First-principles data

AuPb$_8$Pd (C222); DFT-PBE (remark: doubtful: the cell and its end members may not have kept one structure); formation energy referenced to the Ccce phases of AuPb$_4$ and PdPb$_4$ 0.451 meV per atom